{"formula": "lithium zinc molybdenum nitride Li₂Zn₂Mo₃N₆", "sg": "P3m1, No. 156", "xc": "GGA-PBEsol", "net spin moment [μB per atom]": 0.0}
{"formula": "lanthanum arsenide (LaAs)", "sg": "Pm-3m, No. 221", "xc": "r2SCAN+rVV10", "net spin moment [μB per atom]": 0.0}
{"formula": "LiMgIrAl intermetallic", "sg": "F-43m, No. 216", "xc": "r2SCAN meta-GGA", "net spin moment [μB per atom]": 0.0}
{"formula": "radium zirconium telluride Ra₂ZrTe₄", "sg": "I4/mmm, No. 139", "xc": "r2SCAN+rVV10", "net spin moment [μB per atom]": 0.0}
{"formula": "lutetium aluminum telluride LuAlTe", "sg": "P4/nmm, No. 129", "xc": "GGA-PBEsol", "net spin moment [μB per atom]": 0.0}
{"formula": "Pd2GaAl2", "sg": "P-3m1", "xc": "GGA-PBE", "net spin moment [μB per atom]": 0.0}
{"formula": "RhAsO", "sg": "P213", "xc": "r2SCAN+rVV10", "net spin moment [μB per atom]": 0.0}
{"formula": "BiAsO4", "sg": "P4/nbm", "xc": "r2SCAN meta-GGA", "net spin moment [μB per atom]": 0.0}
{"formula": "rubidium barium niobium oxide Rb₂BaNb₂O₇", "sg": "C2/m, No. 12", "xc": "r2SCAN meta-GGA", "net spin moment [μB per atom]": 0.0}
{"formula": "lutetium platinum phosphide LuPtP", "sg": "P-6m2, No. 187", "xc": "r2SCAN meta-GGA", "net spin moment [μB per atom]": 0.0}
{"formula": "cesium tetratellurite (Cs₂Te₄O₉)", "sg": "R3m, No. 160", "xc": "r2SCAN meta-GGA", "net spin moment [μB per atom]": 0.0}
{"formula": "LiZrNSe", "sg": "Pmmn", "xc": "r2SCAN+rVV10", "net spin moment [μB per atom]": 0.0}